Simulation summary

formula, space group, system, theory, remark, result
monolayer GaSe-type AlTe on a polar monolayer of α-In2Se3, -, "1×1 on 1×1 cells, the polar layer strained to fit, the polar layer's dipole towards GaSe-type AlTe, which lies on its fourfold side", HSE06 on r²SCAN+rVV10 geometries, not checked against measurements, computed electronic band gap 1.64 eV
polar orthorhombic ZrO2 (space group 29) with cation-site Dy at 18.8% and compensating O vacancies on 4.69% of the O sublattice, -, "stress-free, one quasi-random Zr26Dy6O61 cell", DFT-HSE06, not checked against measurements; the polar phase is strongly distorted; a more distorted form of the stress-free polar phase is lower; 4f levels left out, computed electronic band gap (counting any defect levels) 5.02 eV
anatase cell of 8 TiO2 units with gallium replacing 2 of the titanium atoms and 2 H in the interstices, -, "lowest arrangement found, stress-free, space group P21", DD-PBE0 on r²SCAN+rVV10 geometries, not checked against measurements, computed electronic band gap 3.68 eV
wurtzite AlN co-doped with Zn (16.7% of cation sites) and Si (16.7% of cation sites), -, "(0001) film at -3% biaxial strain, one quasi-random Al32Zn8Si8N48 cell", DFT-r2SCAN, the same calculation in HSE06 missed its lab check, computed electronic band gap (counting any defect levels) 3.15 eV
"monoclinic ZrO2 in P21/c symmetry with an Ce fraction of 12.5% on the cation sites, dopants occupying neighbouring cation planes in turn, the planes normal to c of the polar phase", -, "stress-free, Zr28Ce4O64 cell", HSE06 on r²SCAN+rVV10 geometries, not checked against measurements, computed electronic band gap (counting any defect levels) 3.93 eV
Ca2TiO4, Pbca, -, DD-PBE0 on r²SCAN+rVV10 geometries, -, computed electronic band gap 4.27 eV
"180° domain wall parallel to (21-30) in InN (wurtzite, P6_3mc)", -, "an IDB* with a kink every 2½ cells, whose step moves those kinks, at +2% biaxial strain across the polar axis", HSE06 on r²SCAN+rVV10 geometries, not checked against measurements; small changes of the gap are unreliable, "computed electronic band gap (of a single domain, on the supercell's k-mesh) 0.63 eV; computed electronic band gap (with the walls, on the supercell's k-mesh) 0.65 eV; valence-band edge shift with respect to the single domain 0.00 eV; conduction-band edge shift relative to a single domain 0.02 eV"
antipolar orthorhombic (Pbca) HfO2 with Mg on 3.12% of the cation sites and compensating vacancies on 1.56% of the O sites, -, "clamped to the polar phase's (111) plane at 0% biaxial strain, in its own lowest orientation, one quasi-random Hf31MgO63 cell", HSE06 on r²SCAN+rVV10 geometries, not checked against measurements, computed electronic band gap (counting any defect levels) 5.46 eV